First-principles data

compound	system	method	remark	piezoelectric constant e33 [C/m²]	piezoelectric constant e31 [C/m²]	piezoelectric constant e15 [C/m²]	piezoelectric constant e31,f of a clamped film [C/m²]
wurtzite ZnO:La with 8.33% cation-site substitution and 4.17% of cation sites vacant for charge compensation	unstressed single-domain crystal, disorder represented by a single Zn42La4O48 quasirandom cell	DFT-LDA	not checked against measurements	1.30	-0.48	-0.32	-1.12
Be-Ge co-doped wurtzite AlN with 25% Be and 25% Ge on the cation sites	unstressed single-domain crystal, disorder represented by a single Al24Be12Ge12N48 quasirandom cell	DFT (PBEsol)	not checked against measurements	1.05	-0.41	-0.24	-0.67